Q: What does GGA-PBEsol give for GaAlNP (Pmm2, #25) (remark: doubtful)?
A: The density of states within about 0.4 eV of the Fermi level is 0.059 states/eV per atom.

Task: estimate the GGA-PBE result for Hf3Zr2C5 (R-3m).
Answer: density of states within about 0.4 eV of the Fermi level 0.154 states/eV per atom

Q: What does GGA-PBEsol give for intermetallic Mg4Ag3Au (Im-3m, #229)?
A: The density of states within about 0.4 eV of the Fermi level is 0.288 states/eV per atom, the highest zone-centre vibration of the computed cell is 259.7 cm⁻¹ and the energy of mixing from MgAu and MgAg in the Pm-3m structure is -4.113 meV/atom.

Q: What does LAK give for the vanadium tin molybdenum oxide V2SnMoO8 (Immm, #71)?
A: The density of states within about 0.4 eV of the Fermi level is 0.240 states/eV per atom, the spin polarisation near the Fermi level is 99.98 % and the largest spin moment on one atom is 1.342 μB.

Q: What does optB86b-vdW give for Bi substituting for Se in PdSe2 (Pa-3) (12.5% Bi)?
A: The density of states within about 0.4 eV of the Fermi level is 0.564 states/eV per atom.

Task: estimate the PW91 result for Zn substituting for Ni in CoNiAl3 (R3m) (14.3% Zn).
Answer: density of states within about 0.4 eV of the Fermi level 0.766 states/eV per atom, spin polarisation near the Fermi level -32.01 %, net spin moment of the cell 8.847 μB and largest spin moment on one atom 1.223 μB

Q: What does LDA give for Al substituting for Sn in ZrSnTe4 (P-3m1) (1 in 4)?
A: The density of states within about 0.4 eV of the Fermi level is 0.407 states/eV per atom.

Task: estimate the LDA result for a neutral B vacancy (site 3 of 4) in WMoB4 (R3m) (24-atom cell).
Answer: density of states within about 0.4 eV of the Fermi level 0.282 states/eV per atom

Q: What does optB88-vdW give for a substitutional Al impurity at the W site (Al(W)) in tantalum tungsten sulfide TaWS4 (P-6m2, #187) (site fraction 1/4)?
A: The density of states within about 0.4 eV of the Fermi level is 0.518 states/eV per atom.

Q: What does r²SCAN give for a substitutional S impurity at the N site (S(N)) (next to 3 V and 3 Zr) in ZrV2CN2 (P3m1, #156) (25% S substitution)?
A: The density of states within about 0.4 eV of the Fermi level is 0.637 states/eV per atom.

Q: What does GGA-PBEsol give for Ti3Co2NiSi3 (Amm2)?
A: The density of states within about 0.4 eV of the Fermi level is 0.729 states/eV per atom.

Task: estimate the GGA-PBE result for a 2D form of PbSi3C3Sn (remark: doubtful).
Answer: density of states within about 0.4 eV of the Fermi level 0.206 states/eV per atom